First-principles data

AgH (space group No. 194) was studied in DFT-LDA, where its near-Fermi-level density of states (DOS, window half-width ≈ 0.2 eV) equals 0.148 states/eV per atom.
Within DFT (PBEsol), RuIr₅ (space group No. 65) (under biaxial strain of +1% in the (001) plane) (remark: without LO-TO splitting) is found to have a highest optical phonon frequency at Γ of 217 1/cm.
Ga2BNP2 (space group Cm) was studied in DFT (PBEsol), where its K0 equals 131 GPa.
Within HISS+SOC, Ag₂Mg₂In₂TeSe₅ (space group No. 1) is found to have a calculated minimum direct energy gap of 1.589 eV.